Q: What does r2SCAN give for the (010) surface plane of Al₁₀Ba₃GeO₂₀ in C2/m, monoclinic (outermost layer 2 O, subsurface 2 Al, from the bulk band edges)?
A: The ionization potential is 7.4 eV.

Q: What does r2SCAN give for the (20-1) surface of Sc3Zr2Co2 in C2/m (ending in Zr over Sc)?
A: The outer atoms move out from slab middle (Zr) is -0.34 Å.

Q: What does r2SCAN give for the (010) surface of Sr3CaO4 in Cmmm (ending in SrCaO2 over Sr2O2 and, on the other side, ending in Sr2O2 over SrCaO2)?
A: The mean surface energy is 0.64 J/m², the filled surface states above valence top is 0.17 eV, the empty surface states below conduction bottom is 0.86 eV and the mean tensile surface stress averaged over directions is 1.7 N/m.

Q: What does r²SCAN with HSE06 band edges give for the Ti self-interstitial in SnTi₂O₆ in P-31m, trigonal (optimal growth conditions for forming the defect) (remark: further charges may be stable)?
A: The formation energy with Fermi level at valence band top (charge +4) is -11.04 eV and the formation energy with Fermi level at valence band top (charge +3) is -7.76 eV.

Task: estimate the r2SCAN result for AgZn2AlSe4 in I-42m.
Answer: nearest neighbours (Al–Se) 2.40 Å, nearest neighbours (Zn–Se) 2.47 Å and nearest neighbours (Ag–Se) 2.63 Å

Task: estimate the r2SCAN result for a random alloy of Fe0.25La0.75Pd3 in Pm-3m.
Answer: mean nearest neighbour distances (Fe–Pd) 2.81 Å and mean nearest neighbour distances (La–Pd) 2.95 Å

Task: estimate the r2SCAN result for the (001) surface plane of Al₂GeSe in I-42d, tetragonal (outermost layer a half layer of Al, subsurface GeSe, from the bulk band edges).
Answer: electron affinity 4.3 eV

Q: What does r²SCAN with HSE06 band edges give for substitutional N on the O site in bismuth orthoborate in P2₁/c, monoclinic (4e site (0.26, 0.02, 0.36))?
A: The unpaired electrons (charge +1) is 0.00, the unpaired electrons (charge 0) is 1 and the unpaired electrons (charge -1) is 0.00.